Simulation summary

| Crystal | Symmetry | System | Functional | Remark | Result |
|---|---|---|---|---|---|
| L12 AgPt3 | Pm-3m | Si substituting for Ag, 1 in every 8 substituted | AM05 | doubtful: it includes the strain energy of another functional's geometry | substitution energy -1.58 eV |
| Al4GaIn3As8 | Pm | Ge substituting for As (site 6 of 8), 1 in every 16 substituted | HSE06 | - | calculated widest gap near the Fermi level 1.352 eV; calculated gap between filled and empty levels 0.000 eV |